Calculated properties

| Crystal | Space group | Method | Remark | Incompressibility [GPa] |
|---|---|---|---|---|
| ordered SrBr1.75Cl0.25 | P-43m | PET-OMAD-S (machine-learned potential) | - | 32 |
| Ge3STe2 | Cm | PET-OMat-S (machine-learned potential) | - | 29 |
| Hf3S3Se2Te | R3 | rVV10 | - | 35 |
| Ag2YLa | Fm-3m | DFT (PBEsol) | - | 65 |
| BaLiAs | P6_3/mmc | PET-MAD-S 1.6 (machine-learned potential) | - | 38 |
| Mg3Cd3S5Te | P3m1 | SevenNet-0 (machine-learned potential) | - | 48 |
| K2YRuO6 | Fm-3m | PET-OMAD-S (machine-learned potential) | - | 120 |
| TaHfW4Mo2 | P-4m2 | DFT (PBEsol) | - | 265 |
| SrSnSO6 | P312 | vdW-DF2 | - | 96 |
| ordered Ba0.5Sr0.5NiO3 | Fm-3m | PET-OMat-S (machine-learned potential) | - | 106 |
| GaAl3YSr | R3m | DFT (PBEsol) | - | 67 |
| Al4Cu2RuIr | P3m1 | DFT (PBEsol) | - | 157 |
| LaCaNaCl6 | P3 | DFT (PBEsol) | - | 42 |
| Ru2PbO6 | P-31m | DFT (PBEsol) | - | 96 |
| Ba2OBrI | C2/m | SevenNet-l3i5 (machine-learned potential) | - | 16 |
| La3MgO | Pm-3m | SevenNet-l3i5 (machine-learned potential) | - | 56 |
| Nb2TaTi | Pmmm | SevenNet-l3i5 (machine-learned potential) | - | 160 |
| CdMgBa | P-6m2 | DFT (PBEsol) | - | 21 |
| Mg3Sr2O5 | Immm | r2SCAN meta-GGA | - | 115 |
| CaMgAgGa | F-43m | PET-OMAD-S (machine-learned potential) | - | 48 |
| ZrTaC | P3m1 | PET-OMAD-S (machine-learned potential) | doubtful: the cell is unstable against strain in DFT | 162 |
| Bi2S2Te | C2/m | rev-vdW-DF2 | - | 38 |
| PbRb2Se2O8 | R-3m | DFT (PBEsol) | - | 39 |
| CdPtSc | I4mm | PET-OMat-S (machine-learned potential) | - | 98 |